FeNiTe (P-3m1, trigonal)
functional: r2SCAN+rVV10
lowest zone-centre optic mode frequency (negative when imaginary): 70.65 1/cm

Nb4Rh4As3P (Pm)
functional: GGA-PBEsol
bulk modulus K: 232 GPa